DFT results

Calculations on the initial uptake of Mo(CO)6 after the inhibitor butylamine (100 Pa; a full layer wherever it stays) on bare Mo(110) versus amorphous Si3N4 with 4.3 NH2 and 4.3 NH per nm² (precursor at 10 Pa) with transition-state theory on r²SCAN+rVV10 (no better than guessing on published processes) (remark: this method missed its lab check on sticking probabilities; first steps on ideal surfaces, not a film's selectivity; one patch of a glass that a learned potential made; the slab has a lower form; this approach missed its lab check on selectivity; uptake on Si3N4 may be too low) yield a log10 of the Mo(110)/Si₃N₄ uptake rate ratio at 150 °C of -26.5.